[ωB97M-V//ωB97X-D3(BJ)] gaseous SiMe2(OtBu), name: (tert-butoxo)dimethylsilicon: hole-orbital RMS radius (vertical ionisation) = 1.8 Å
[ωB97M-V//ωB97X-D3(BJ)] gaseous BMe(OMe), name: methoxo(methyl)boron: hole-orbital RMS radius (vertical ionisation) = 1.5 Å
[ωB97M-V//ωB97X-D3(BJ)] gaseous SnMe3(SiCl3), name: trimethyl(trichlorosilyl)tin: hole-orbital RMS radius (vertical ionisation) = 2.4 Å
[ωB97M-V//ωB97X-D3(BJ)] gaseous AlMe(SiMe3), name: methyl(trimethylsilyl)aluminium: hole-orbital RMS radius (vertical ionisation) = 2.1 Å